Computed values

* La-substituted polar orthorhombic Hf$_{0.25}$Zr$_{0.75}$O$_{2}$ with La on 12.5% of cation sites and 3.12% of the O sites vacant to compensate it, σ = 0, Zr$_{21}$Hf$_{7}$La$_{4}$O$_{62}$ SQS (one configuration), monodomain, direction 1 = longest axis, direction 3 = +P defined from the fluorite structure: r2SCAN+rVV10 (remark: not checked against measurements; the polar phase is strongly distorted) second-order elastic constant C11 303 GPa, second-order elastic constant C22 376 GPa, second-order elastic constant C33 365 GPa, second-order elastic constant C23 136 GPa, second-order elastic constant C13 104 GPa, second-order elastic constant C12 124 GPa